Calculations on SrPtAl [P-62m] with rSCAN yield a density of states within about 0.2 eV of the Fermi level of 0.448 states/eV per atom.

Calculations on AlRh<sub>2</sub>Ta [P4/mmm, no. 123] with DFT-LDA yield a density of states within about 0.2 eV of the Fermi level of 0.491 states/eV per atom and a mean Fermi velocity of 6.053 10⁵ m/s.

With r²SCAN, we obtain for AuCoTe2 [P63/mmc] (remark: doubtful) a density of states within about 0.2 eV of the Fermi level of 0.388 states/eV per atom.

Calculations on Fe [Fm-3m, no. 225] (pressurized to 5 GPa) with vdW-DF2 (remark: doubtful) yield a density of states within about 0.2 eV of the Fermi level of 1.868 states/eV per atom and a mean Fermi velocity of 3.436 10⁵ m/s.

With HISS, we obtain for Sr2PtAl [R3m] (+1% uniaxial strain along [11-20]) a density of states within about 0.2 eV of the Fermi level of 0.656 states/eV per atom, a mean Fermi velocity of 5.460 10⁵ m/s, an energy relative to the unstrained cell of 0.503 meV/atom and a uniaxial stress, positive in tension of 0.396 GPa.

Calculations on AuZr<sub>6</sub>P<sub>2</sub> [P-62m, no. 189] with MS2 yield a density of states within about 0.2 eV of the Fermi level of 0.720 states/eV per atom.

With OFR2, we obtain for ZrNbS<sub>3</sub>Te [P3m1, no. 156] a density of states within about 0.2 eV of the Fermi level of 0.569 states/eV per atom.

With GGA-PBEsol, we obtain for RuTiCN [Pmm2, no. 25] a density of states within about 0.2 eV of the Fermi level of 0.526 states/eV per atom, a mean Fermi velocity of 2.364 10⁵ m/s, a Drude plasma energy (mean over directions) of 3.238 eV and a resistivity times mean free path, ρλ (mean over directions) of 14.89 10⁻¹⁶ Ω m².

With optB88-vdW, we obtain for Y2CoZnC [P4/mmm] a density of states within about 0.2 eV of the Fermi level of 0.636 states/eV per atom.

Calculations on GaB2NSb2 [P3m1] with AM05 yield a density of states within about 0.2 eV of the Fermi level of 0.086 states/eV per atom.

With HSE, we obtain for Ga2B2NAs3 [Cm] a density of states within about 0.2 eV of the Fermi level of 0.058 states/eV per atom.

With optB88-vdW, we obtain for B1 CdO (-2.25% (110) biaxial strain) a density of states within about 0.2 eV of the Fermi level of 0.196 states/eV per atom, a mean Fermi velocity of 2.165 10⁵ m/s, an energy relative to the unstrained cell of 8.794 meV/atom and a mean in-plane stress, positive in tension of -4.493 GPa.

With r²SCAN, we obtain for SnAu [P-6m2, no. 187] (lattice fixed to that of AuAl) a density of states within about 0.2 eV of the Fermi level of 0.445 states/eV per atom.

With HSE, we obtain for Ta<sub>4</sub>SiC<sub>2</sub>As [P-6m2, no. 187] a density of states within about 0.2 eV of the Fermi level of 0.185 states/eV per atom.

With r2SCAN+rVV10, we obtain for Sn<sub>3</sub>Co<sub>2</sub>Mn [Cmmm, no. 65] a density of states within about 0.2 eV of the Fermi level of 0.582 states/eV per atom, a spin polarisation near the Fermi level of -2.81 % and a largest spin moment on one atom of 3.380 μB.

Calculations on Ga<sub>5</sub>CoHf [P4/mmm, no. 123] with DFT-LDA yield a density of states within about 0.2 eV of the Fermi level of 0.366 states/eV per atom.

Calculations on Co2AlGe2 [P-3m1] (-2% biaxial strain in the (0001) plane) with GGA-PBEsol yield a density of states within about 0.2 eV of the Fermi level of 0.356 states/eV per atom, an energy relative to the unstrained cell of 9.269 meV/atom and a mean in-plane stress, positive in tension of -5.684 GPa.

With HISS, we obtain for InAuSc<sub>2</sub> [P4/mmm, no. 123] (pressurized to 0.5 GPa) a density of states within about 0.2 eV of the Fermi level of 0.356 states/eV per atom.

Calculations on CuCd<sub>2</sub>Ti<sub>6</sub> [Fmmm, no. 69] (+1.5% axial strain in the [010] direction) with GGA-PBEsol yield a density of states within about 0.2 eV of the Fermi level of 0.848 states/eV per atom, an energy relative to the unstrained cell of 0.396 meV/atom and a uniaxial stress, positive in tension of 0.507 GPa.

With HSEsol, we obtain for Hf<sub>2</sub>C [R-3m, no. 166] a density of states within about 0.2 eV of the Fermi level of 0.477 states/eV per atom and a mean Fermi velocity of 4.703 10⁵ m/s.

Calculations on 2H-NbS2 [P63/mmc] with rev-vdW-DF2 yield a density of states within about 0.2 eV of the Fermi level of 0.911 states/eV per atom.

Calculations on BaMg2In2 [I4/mmm] with r²SCAN yield a density of states within about 0.2 eV of the Fermi level of 0.482 states/eV per atom.

Calculations on In<sub>2</sub>ZnLa<sub>3</sub> [P4/mmm, no. 123] with SCAN+rVV10 yield a density of states within about 0.2 eV of the Fermi level of 0.815 states/eV per atom.

With HSE, we obtain for Ta4VCN4 [P3m1] a density of states within about 0.2 eV of the Fermi level of 0.197 states/eV per atom.